Simulation summary

With rev-vdW-DF2, we obtain for a Cs_K center in KAs2 (potassium arsenide) (space group C2/m, No. 12) (site fraction 1/12) (remark: doubtful: it includes the strain energy of another functional's geometry) a substitutional energy of 0.1 eV.